First-principles data

## (100)-oriented monoclinic Ca3Au2Ga4 surface in C2/m, outermost layer Ca, subsurface Ga
r²SCAN results
E_vac − EF: 2.83 eV

## (201)-oriented pyrite-type silicon diarsenide surface in Pa-3, outermost layer As, subsurface As
r²SCAN results
E_vac − EF: 4.41 eV

## (111)-oriented B2 YRh surface in Pm-3m, outermost layer Rh, subsurface Y
r²SCAN results
E_vac − EF: 3.84 eV

## (100)-oriented monoclinic Cr2TiS4 surface in C2/m, outermost layer Cr, subsurface 2 S
r²SCAN results
E_vac − EF: 5.42 eV

## (101)-oriented tetragonal YZn12 surface in I4/mmm, outermost layer half a layer of Zn, subsurface Zn and 4 Zn
r²SCAN results
E_vac − EF: 4.37 eV

## (111)-oriented Heusler Pd2TiIn surface, outermost layer Pd, subsurface In
r²SCAN results
E_vac − EF: 3.97 eV

## (10-11)-oriented Ti2ZnC MAX phase surface, outermost layer Ti, subsurface C
r²SCAN results
E_vac − EF: 3.18 eV

## (110)-oriented cubic VRuAs surface in F-43m, outermost layer VRuAs, subsurface VRuAs
r²SCAN results
E_vac − EF: 4.24 eV

## (001)-oriented monoclinic Sc3Te4 surface in C2/m, outermost layer half a layer of Sc, subsurface Te
r2SCAN+rVV10 results
E_vac − EF: 3.59 eV

## Ti2Cu in I4/mmm, (001) surface, ending in Cu over Ti
r²SCAN results
E_vac − EF: 4.21 eV

## (10-11)-oriented hexagonal CsK2 surface in P63/mmc, outermost layer 2 K, subsurface K
r²SCAN results
E_vac − EF: 2.23 eV

## (111)-oriented cubic BaSr2O surface in Fd-3m, outermost layer Ba, subsurface Sr
r2SCAN+rVV10 results
E_vac − EF: 2.42 eV